fragmentation pathway [SiF3(OCH2CF3)]⁺ → SiF2(OCH2CF3) + [F]⁺ (gas phase) / ωB97M-V//ωB97X-D3(BJ) (remark: not checked against measurements) / 0 K dissociation energy 13.11 eV
a-Al2O3 with an OH site density of 7.2 sites/nm², reaction O-H* + WF6 → O-WF5* + HF at a full inhibitor layer of acetic acid (bound by AcOH + OH* → C2H3O2* + H2O; 5.4 per nm²), surface cell area 1.11 nm², p = 10 Pa / transition-state theory on optB88-vdW//r2SCAN+rVV10 (remark: not checked against measurements; an unconfirmed saddle; one patch of a glass that a learned potential made; the reference layer relaxed to a lower form; the slab has a lower form; with estimated vibrations) / common logarithm of the net per-site reaction rate in s⁻¹ at 250 °C, competition from other reactions ignored -21.1 / common logarithm of the net per-site reaction rate in s⁻¹ at 400 °C, competition from other reactions ignored -16.6 / common logarithm of the net per-site reaction rate in s⁻¹ at 550 °C, competition from other reactions ignored -13.7
Pca2₁ Hf0.5Zr0.5O2 with 6.25% Pb on cation sites, compensated by vacancies on 3.12% of O sites, unstressed, one Hf15Zr15Pb2O62 special quasi-random structure, single-domain, long axis labelled 1, positive 3 along the polarization relative to the fluorite parent phase / DFT-PBEsol (remark: not checked against measurements) / elastic constant C44 80 GPa / elastic constant C55 78 GPa / elastic constant C66 103 GPa
H-covered AlN(0001), reaction GaCl(g) → GaCl* (adsorption of a growth species), H on three top atoms in four, 1.00 nm² cell / RPBE//r2SCAN+rVV10 (remark: not checked against measurements; includes a rearrangement of the surface; other bonds change too) / adsorption energy E(surface + adsorbate) − E(surface) − E(free adsorbate) -1.69 eV
amorphous InGaZnO_x (In/Ga/Zn molar ratio 2/1/2), O atom (bonded to 3 In and 1 Ga at 1.94 to 2.49 Å), quenched, defect-free, sample ID 2 / DFT-r2SCAN (remark: such values missed their lab check; a learned potential made the glass) / C_Q(¹⁷O) 2.74 MHz / asymmetry parameter η of the electric field gradient tensor 0.54
non-crystalline InGaZnO4, In atom (bonded to 5 O; 3.27 Å from the defect) at interstitial H (charge -1; as H on metal; nearest metals Ga at 1.6 Å, Ga at 2.1 Å, Zn at 3.3 Å, In at 3.3 Å and Ga at 3.3 Å) / DFT-r2SCAN (remark: such values missed their lab check, which had only other elements; a learned potential made the glass; usually not the lowest form at this charge) / ¹¹⁵In quadrupolar coupling constant C_Q 283 MHz / asymmetry parameter η of the electric field gradient tensor 0.89
Ru(0001), with a quarter layer of O in hcp hollows (2×2), S atom (bonded to C, and to 2 Ru of the surface) of intact adsorbed COS, coverage 0.99 per nm² / r2SCAN ΔSCF on r2SCAN+rVV10 geometries (remark: its lab check passed, but had no case like this; partly dissociated, with a bond stretched by over 18%; at best metastable, as a reacted form is lower) / S 2p3/2 binding energy (referenced to the Fermi level, calibrated to one measured line) 161.99 eV
pristine RuAl (110) facet, surface Al atom (bonded to 6 Ru and 3 Al, and to O of the adsorbate; level with the adsorbate-free surface's top heavy atom) beside reacted N2O (split into N2 (on Ru) and O (on Al and Ru)), coverage = 1.00/nm2 / r2SCAN on r2SCAN+rVV10 geometries (remark: other products may be lower) / ground-state Bader charge of Al 2.04 e / QTAIM charge of Al in the presence of the core hole, including the hole's charge 0.99 e